Calculated properties

[DFT (r2SCAN)] TaN in P-62m, solute Re atoms, Δμi ≤ 0 and vacancy E_f ≥ 0 as the only bounds on the rich limits, no limits from other compounds (remark: not checked against measurements; may not be converged with the cell's size; this route is in doubt): equilibrium interstitial diffusion activation energy Q in the Ta-rich limit, measured from its lowest-energy site = 8.56 eV, equilibrium interstitial diffusion activation energy Q in the N-rich limit, measured from its lowest-energy site = 11.26 eV
[optB86b-vdW on r2SCAN geometries] Pd2Si in P-62m, solute W atoms, Δμi ≤ 0 and vacancy E_f ≥ 0 as the only bounds on the rich limits, no limits from other compounds (remark: not checked against measurements; a lower, disordered structure isn't counted; this route is in doubt): equilibrium interstitial diffusion activation energy Q in the Pd-rich limit, measured from its lowest-energy site = 3.23 eV, equilibrium interstitial diffusion activation energy Q in the Si-rich limit, measured from its lowest-energy site = 3.35 eV
[DFT (r2SCAN)] RuSi in Pm-3m, solute In atoms, Δμi ≤ 0 and vacancy E_f ≥ 0 as the only bounds on the rich limits, no limits from other compounds (remark: not checked against measurements): equilibrium interstitial diffusion activation energy Q in the Ru-rich limit, measured from its lowest-energy site = 9.96 eV, equilibrium interstitial diffusion activation energy Q in the Si-rich limit, measured from its lowest-energy site = 9.69 eV
[RPBE on r2SCAN geometries] WN in Pm-3m, dissolved Ca, rich limits set by the pure elements or spontaneous vacancies, ignoring other compounds (remark: not checked against measurements): equilibrium interstitial diffusion activation energy Q in the W-rich limit, measured from its lowest-energy site = 6.36 eV, equilibrium interstitial diffusion activation energy Q in the N-rich limit, measured from its lowest-energy site = 6.36 eV